SiH3Cl adsorbed on the mixed cobalt/silicon-terminated (100) face of CoSi already covered with 4.3 PF3 species per square nanometer, surface cell area 1.17 nm² / optB88-vdW//rev-vdW-DF2 (remark: a rough estimate, and no saddle; the path's top lies elsewhere) / energy required to push the molecule through the adsorbed layer, relative to the gas 0.29 eV
Al(CH3)3 on Al-terminated Al3Ta(110) with 8.6 preadsorbed CH3O per nm², surface cell area 1.4 nm² / rev-vdW-DF2 (remark: the layer has a lower arrangement that the search missed; a rough estimate, and no saddle; the path's top lies elsewhere) / energy required to push the molecule through the adsorbed layer, relative to the gas 2.13 eV